## bare Cu(111) surface, ordered monolayer of the carboxylic acid C13H26O2 (R-COOH → RCOO* + ½ H2, R = dodecyl), areal density 4.55 nm⁻², 1-molecule supercell
BEEF-vdW on rev-vdW-DF2 geometries results
remark: this kind of calculation missed its lab check; such changes were mostly too negative
change in work function on coating: -0.88 eV